optB88-vdW on rev-vdW-DF2 geometries run on bare Cu(100) substrate, ordered monolayer of the sulfonic acid C4H10O3S (R-SO3H → RSO3* + ½ H2, R = butyl), areal density 5.26 nm⁻², 2-molecule supercell (remark: not checked against measurements; noisy by about 0.05 eV) finished: work function of the bare surface = 4.83 eV
optB88-vdW on rev-vdW-DF2 geometries run on bare Al(111), ordered monolayer of the thiol C6HF5S (R-SH → RS* + ½ H2, R = pentafluorophenyl), 3.63 molecules per nm², 2 per cell (remark: not checked against measurements; noisy by about 0.05 eV) finished: work function of the bare surface = 4.24 eV
BEEF-vdW on rev-vdW-DF2 geometries run on bare Ti(0001) substrate, ordered monolayer of the carboxylic acid C9H18O2 (R-COOH → RCOO* + ½ H2, R = octyl), areal density 3.85 nm⁻², 2-molecule supercell (remark: not checked against measurements; r2SCAN+rVV10's magnetism here may be an artefact) finished: work function of the bare surface = 4.53 eV
optB88-vdW on rev-vdW-DF2 geometries run on bare Nb(110), ordered monolayer of the amine C8H19N (R-NH2 → RNH2*, R = octyl), 5.21 molecules per nm², 2 per cell (remark: not checked against measurements; noisy by about 0.05 eV) finished: work function of the bare surface = 4.70 eV
optB88-vdW on rev-vdW-DF2 geometries run on bare Ta(110) substrate, ordered monolayer of the carboxylic acid C12H22O2 (R-COOH → RCOO* + ½ H2, R = undec-10-enyl), areal density 5.21 nm⁻², 2-molecule supercell (remark: not checked against measurements; noisy by about 0.05 eV) finished: work function of the bare surface = 4.99 eV
rev-vdW-DF2 run on bare W(110) substrate, ordered monolayer of the carboxylic acid C12H22O2 (R-COOH → RCOO* + ½ H2, R = undec-10-enyl), areal density 4.72 nm⁻², 1-molecule supercell (remark: not checked against measurements) finished: work function of the bare surface = 5.07 eV
optB88-vdW on rev-vdW-DF2 geometries run on clean RuO2(110) surface, ordered monolayer of the thiol C18H38S (R-SH → RS* + H*, R = octadecyl, H* on a surface anion), areal density 3.4 nm⁻², 2-molecule supercell (remark: not checked against measurements; r2SCAN+rVV10's magnetism here may be an artefact; noisy by about 0.05 eV) finished: work function of the bare surface = 5.76 eV
optB88-vdW on rev-vdW-DF2 geometries run on clean NiAl(110) surface, ordered monolayer of the alcohol C18H38O (R-OH → RO* + ½ H2, R = octadecyl), areal density 3.46 nm⁻², 2-molecule supercell (remark: not checked against measurements; noisy by about 0.05 eV) finished: work function of the bare surface = 4.88 eV
optB88-vdW on rev-vdW-DF2 geometries run on bare Ir(111) substrate, ordered monolayer of the carboxylic acid C12H24O2 (R-COOH → RCOO* + ½ H2, R = undecyl), areal density 3.93 nm⁻², 1-molecule supercell (remark: not checked against measurements; noisy by about 0.05 eV) finished: work function of the bare surface = 5.77 eV
rev-vdW-DF2 run on bare Au(111) substrate, ordered monolayer of the amine C8H19N (R-NH2 → RNH2*, R = octyl), areal density 3.92 nm⁻², 2-molecule supercell (remark: not checked against measurements; without the herringbone reconstruction) finished: work function of the bare surface = 5.50 eV